DFT results

Formula & Space group & System & Method & Remark & Result \\
\hline
zincblende GaAs & - & substitutional silicon on the arsenic site complexed with substitutional silicon on the arsenic site (SiAs–SiAs), charge 0, atom: As with 4 Ga at 2.43 to 2.47 Å, 4.0 Å from the defect & r²SCAN ΔSCF & such values missed their lab check; the ground state's spin is unsure; one k-point can split like atoms by about 0.3 eV; less sure, as charge may have moved towards the hole & As 3d core-level shift (CLS) referenced to the ideal bulk crystal -0.23 eV; core-hole screening component of the arsenic 3d XPS chemical shift vs. the defect-free crystal -0.05 eV \\
the reactant complex of the gas-phase ligand exchange Co(CH2CHCH2)(CO)3 + AlH(CH3)2 → CoH(CO)3 + Al(CH2CHCH2)(CH3)2 & - & singlet & ωB97X-D3(BJ) & - & length of the Co–C bond that is cleaved in the reaction 2.01 Å; Co-C Mayer bond order (bond broken by the reaction) 1.95; length of the Al–H bond that is cleaved in the reaction 1.60 Å; Al-H Mayer bond order (bond broken by the reaction) 0.92; distance between the Co and H atoms that become bonded in the reaction 3.42 Å; cobalt-hydrogen bond order from Mayer analysis for the bond that the reaction forms 0.02 \\
amorphous In-Ga-Zn oxide (In:Ga:Zn = 1:1:2) & - & O atom (bonded to 2 Ga and 1 Zn; 3.77 Å from the defect) at interstitial H (charge -1; as a hydroxyl; nearest metals Zn at 2.5 Å, Zn at 2.6 Å, Ga at 2.7 Å, In at 2.9 Å and Zn at 3.0 Å) & LAK on r²SCAN geometries & such values missed their lab check; a learned potential made the glass; metals trap two of the electrons, and in HSE06 such forms are almost never as stable as charge +1; includes a lasting rearrangement of the glass & NQCC C_Q for ¹⁷O 4.38 MHz \\
bilayer of MoSiGeN4 (N-Ge-N-Mo-N-Si-N from the bottom) on MoSi2N4 in AbBcBbA CaAbAaC stacking & - & sites lettered from the bottom, anions in capitals, strained to a common lattice & rev-vdW-DF2 & not checked against measurements & E$_{rel}$ vs. AbBcBbA BcCaCcB stacking 4.66 meV per unit cell; distance from the top atomic plane of the lower layer to the bottom atomic plane of the upper layer 2.961 Å; electrostatic potential difference (vacuum above minus vacuum below) 484.7 mV; interlayer shear phonon frequency with the layers treated as rigid 15.9 cm-1; layer-breathing mode (LBM) frequency for rigid layers 30.6 cm-1 \\
wurtzite ZnO & P63mc & Cu on Zn's site next to S on O's site, in its lowest form at each charge & DD-r²SCAN & not checked against measurements & P$_{min}$ (q = +1, E$_F$ at VBM), lowest principal value of the elastic dipole tensor P$_{ij}$ (P > 0 for expansion) 10.1 eV; P$_2$ (principal elastic dipole components ordered P$_1$ ≤ P$_2$ ≤ P$_3$, positive = expansive), q = +1, E$_F$ = E$_{VBM}$ 11.3 eV; largest principal elastic dipole component, q = +1, Fermi level referenced to and set at the VBM (positive sign for lattice dilation) 15.0 eV \\
4H-SiC & P6$_3$mc, No. 186 & substitutional gallium on the silicon site complexed with substitutional oxygen on the carbon site (GaSi–OC), 4H polytype, charge 0, spin 1/2, on the hexagonal site of Si and the quasi-cubic site of C, about C1 symmetry, nucleus: Si with 3 C at 1.85 Å, with the most spin & HSE06 & the isotropic part lacks core polarization & ²⁹Si HFC A$_{xx}$ (principal value of smallest magnitude) -176 MHz; ²⁹Si hyperfine parameter A$_2$ (principal values ordered by magnitude) -176 MHz; silicon-29 hyperfine interaction along the principal axis of strongest coupling -343 MHz \\
Si(100)-2×1 with the dangling bond of every dimer atom saturated by one I & - & etch step (*Si)2(*SiI)SiI + F2(g) → (*Si)2SiIF + *SiIF (F2 breaking the Si-Si dimer bond), 1.18 nm² cell & r²SCAN+rVV10 & includes the strain of a crowded layer; its k-points omit Γ, so the gap may be too wide & pre-reaction highest occupied energy level of the slab with respect to vacuum -5.53 eV; position of the slab's lowest empty level prior to reaction, with the vacuum level set to zero -4.13 eV \\
amorphous In-Ga-Zn oxide (In:Ga:Zn = 3:1:2) & - & O atom (neighbours Zn at 1.97 Å (which has 4 O), In at 2.09 Å (6 O), In at 2.22 Å (4 O), In at 2.33 Å (6 O); 3.73 Å from the defect) at an O vacancy holding one H (charge -1; as H on metal; the missing O was bonded to 3 In and 1 Ga; nearest metals In at 2.0 Å, Ga at 2.1 Å, In at 2.2 Å, In at 2.2 Å and Zn at 3.3 Å) & HSE06 on r²SCAN geometries & such values missed their lab check; a learned potential made the glass; it may ionize in a larger cell; metals trap two of the electrons, and in HSE06 such forms are almost never as stable as charge +1 & NQCC C_Q for ¹⁷O 2.94 MHz; asymmetry parameter of the nuclear quadrupole interaction 0.60 \\
Al(CH$_3$)$_3$Cl(a) + Rh(CO)$_2$(a) → Al(CH$_3$)$_2$Cl(a) + Rh(CH$_3$)(CO)$_2$(a) on a Rh(100) surface & - & - & harmonic transition-state theory on r²SCAN+rVV10//rev-vdW-DF2 & the same calculation in rev-vdW-DF2 missed its lab check on barriers; the path may rise further; a lower minimum lies just before the saddle; only an estimate, as no saddle converged; further bonds break past the saddle & common logarithm of the rate constant of the forward reaction in s⁻¹ per site, at 200 °C and unit coverages 9.5; common logarithm of the rate constant of the forward reaction in s⁻¹ per site, at 300 °C and unit coverages 9.9; common logarithm of the rate constant of the forward reaction in s⁻¹ per site, at 400 °C and unit coverages 10.2 \\
OH-terminated amorphous InGaZnO$_4$ (6.9 OH nm⁻²) & - & surface O atom (bonded to H and Ga, and to Ti of the adsorbate; donating an H bond to O; 1.4 Å below the adsorbate-free surface's top heavy atom) beside the adsorbed product of the step O-Ti(OiPr)3* + H2O → O-Ti(OH)(OiPr)2* + iPrOH (earlier: Ti(OiPr)4 binds at O-H and loses OiPr as iPrOH), coverage 0.86 per nm² & r²SCAN+rVV10 & one small patch, and a learned potential made the glass; the surface is metastable, as it has a lower form; the product may have lower forms & oxygen–hydrogen bond length 0.97 Å; oxygen–gallium bond length 1.98 Å; O–Ti bond length to the adsorbate 2.00 Å; H-bond distance between its own H and the accepting O atom 2.13 Å \\
excess helium atom in a-Ti$_{35}$Al$_{15}$N$_{50}$ & - & in one cell, at the most stable site, with nearby atoms N 2.40, N 2.44, N 2.47, Al 2.51, N 2.64, Al 2.73, N 2.73, Al 2.86, Ti 2.92, Ti 2.94, Ti 2.97, Ti 2.98, Ti 3.17, Ti 3.47, Ti 3.69 Å away, without zero-point energy & r2SCAN & not checked against measurements; the glass itself settled at a site, which makes this unsure; a learned potential made the glass & solution energy at the most stable site per atom, relative to He gas 0.65 eV \\
β-Si$_3$N$_4$(0001) termination carrying 6.0 NH$_2$ + 6.0 NH per nm² & - & C atom (in a molecule with no bond to the surface; bonded to 3 H and C; one of 3 alike) of intact adsorbed (2,4-dimethylpentadienyl)(ethylcyclopentadienyl)ruthenium, coverage 0.67 per nm² & PBEsol ΔSCF on r²SCAN+rVV10 geometries & not checked against measurements & core-level C 1s binding-energy shift (relative to C bonded to 3 H and C in gaseous Ru(EtCp)(dmpd), C-C 1.50 Å) -0.51 eV \\